formula	system	functional	result
gas-phase reaction Ti(OEt)4 + H2O → Ti(OH)(OEt)3 + EtOH	-	PBE0-D3(BJ)	modulus of the imaginary harmonic frequency of the transition structure 817 cm^-1; O···H separation in the TS structure for the bond undergoing scission 1.244 angstrom; Ti···O separation in the TS structure for the bond undergoing scission 2.064 angstrom; length of the incipient O-H bond at the first-order saddle point 1.155 angstrom; length of the incipient Ti-O bond at the first-order saddle point 2.081 angstrom
gas-phase reaction GeH3(NHMe) → GeH4 + HN=CH2	-	PBE0-D3(BJ)	modulus of the imaginary harmonic frequency of the transition structure 1000 cm^-1; C···H separation in the TS structure for the bond undergoing scission 2.017 angstrom; Ge···N separation in the TS structure for the bond undergoing scission 1.949 angstrom; length of the incipient Ge-H bond at the first-order saddle point 1.947 angstrom
the gas-phase reaction Al(iBu)3 → AlH(iBu)2 + Me2C=CH2	-	PBE0-D3(BJ)	modulus of the imaginary harmonic frequency of the transition structure 594 cm^-1; C···H separation in the TS structure for the bond undergoing scission 1.758 angstrom; Al···C separation in the TS structure for the bond undergoing scission 2.116 angstrom; length of the incipient Al-H bond at the first-order saddle point 1.667 angstrom
gas-phase reaction La(iPr-fmd)3 + H2O → La(OH)(iPr-fmd)2 + HiPr-fmd	iPr-fmd: N,N'-diisopropylformamidinato	PBE0-D3(BJ)	modulus of the imaginary harmonic frequency of the transition structure 511 cm^-1; O···H separation in the TS structure for the bond undergoing scission 1.149 angstrom; La···N separation in the TS structure for the bond undergoing scission 3.122 angstrom; length of the incipient N-H bond at the first-order saddle point 1.343 angstrom; length of the incipient La-O bond at the first-order saddle point 2.457 angstrom
gas-phase reaction TaBr5 + NH3 → TaBr4(NH2) + HBr	-	PBE0-D3(BJ)	modulus of the imaginary harmonic frequency of the transition structure 241 cm^-1; N···H separation in the TS structure for the bond undergoing scission 1.614 angstrom; Ta···Br separation in the TS structure for the bond undergoing scission 3.335 angstrom; length of the incipient Br-H bond at the first-order saddle point 1.524 angstrom; length of the incipient Ta-N bond at the first-order saddle point 2.037 angstrom
gas-phase reaction Rh(hfac)(CO)2 + H2 → RhH(CO)2 + Hhfac	hfac: hexafluoroacetylacetonato	PBE0-D3(BJ)	modulus of the imaginary harmonic frequency of the transition structure 502 cm^-1; TS H-H distance (bond cleaved) 0.932 angstrom; Rh···O separation in the TS structure for the bond undergoing scission 3.077 angstrom; length of the incipient O-H bond at the first-order saddle point 1.388 angstrom; length of the incipient Rh-H bond at the first-order saddle point 1.703 angstrom
gas-phase reaction ZnMe(NEt2) → ZnHMe + EtN=CHMe	-	PBE0-D3(BJ)	modulus of the imaginary harmonic frequency of the transition structure 658 cm^-1; C···H separation in the TS structure for the bond undergoing scission 1.620 angstrom; Zn···N separation in the TS structure for the bond undergoing scission 2.066 angstrom; length of the incipient Zn-H bond at the first-order saddle point 1.682 angstrom
gas-phase reaction Bi(OEt)3 + NH3 → Bi(NH2)(OEt)2 + EtOH	-	PBE0-D3(BJ)	modulus of the imaginary harmonic frequency of the transition structure 868 cm^-1; N···H separation in the TS structure for the bond undergoing scission 1.201 angstrom; Bi···O separation in the TS structure for the bond undergoing scission 2.391 angstrom; length of the incipient O-H bond at the first-order saddle point 1.291 angstrom; length of the incipient Bi-N bond at the first-order saddle point 2.268 angstrom
gas-phase reaction TeH(iBu) → TeH2 + Me2C=CH2	-	PBE0-D3(BJ)	modulus of the imaginary harmonic frequency of the transition structure 275 cm^-1; C···H separation in the TS structure for the bond undergoing scission 1.116 angstrom; Te···C separation in the TS structure for the bond undergoing scission 3.839 angstrom; length of the incipient Te-H bond at the first-order saddle point 2.771 angstrom
gas-phase reaction Al(CH3)ClI → AlCl + CH3I	-	PBE0-D3(BJ)	magnitude of the imaginary vibrational wavenumber at the saddle point 892 cm^-1; TS Al···C distance (bond cleavage) 2.618 angstrom; TS Al···I distance (bond cleavage) 2.734 angstrom; transition-state C–I distance for the bond being formed 2.583 angstrom
gas-phase reaction La(OEt)3 → La(OH)(OEt)2 + C2H4	-	PBE0-D3(BJ)	modulus of the imaginary harmonic frequency of the transition structure 1258 cm^-1; C···H separation in the TS structure for the bond undergoing scission 1.639 angstrom; O···C separation in the TS structure for the bond undergoing scission 1.614 angstrom; length of the incipient O-H bond at the first-order saddle point 1.101 angstrom
gas-phase reaction BMe3 + HF → BMe2F + CH4	-	PBE0-D3(BJ)	modulus of the imaginary harmonic frequency of the transition structure 1075 cm^-1; F···H separation in the TS structure for the bond undergoing scission 1.145 angstrom; B···C separation in the TS structure for the bond undergoing scission 1.745 angstrom; length of the incipient C-H bond at the first-order saddle point 1.392 angstrom; length of the incipient B-F bond at the first-order saddle point 1.697 angstrom